Calculated properties

ZrAgIn2 in P4/mmm
functional: WC
electronic density of states near the Fermi level (within about 0.2 eV): 0.386 states/eV per atom
Fermi-surface average of vF: 5.786 10⁵ m/s